Computed values

tetragonal GaInRh4TiZn in I-4m2 by r2SCAN meta-GGA => density 10.18 g/cm³, mean distance to the nearest neighbour 2.628 Å, lattice constant a 6.106 Å, lattice constant c 12.42 Å, mean distance from Zn to its 8 nearest neighbours 2.626 Å, mean distance from In to its 8 nearest neighbours 2.693 Å